interstitial C near the interface of SiO2 on 4H-SiC(11-20), 0.7 Å into the 4H-SiC from interface 2, bonded to 1 C + 3 Si at charge +2, bonded to 1 C + 3 Si at charge -2 by HSE06 (remark: one site in one model; includes a wider rearrangement of the stack; the defect moves or rebonds away from this site; its depth differs with its charge; this method missed its lab check) => +1/0 CTL referenced to the 4H-SiC VBM 1.07 eV, +1/0 charge-transition level with respect to the 4H-SiC CBM, positive below it 2.07 eV, (+1/0) charge transition level above the a-SiO2 VBM 3.18 eV, E_C − E_t (+1/0, a-SiO2) 4.29 eV
C on Si's site near the interface of Al2O3 on 4H-SiC(0001), 3.4 Å into the 4H-SiC from interface 1, the Si face, (0001), of 4H-SiC against Al2O3, at a site bonded to 4 C by HISS (remark: one site in one model; one charge is only metastable; the same calculation in HSE06 missed its lab check) => 0/-1 CTL referenced to the 4H-SiC VBM 4.03 eV, 0/-2 CTL referenced to the 4H-SiC VBM 3.83 eV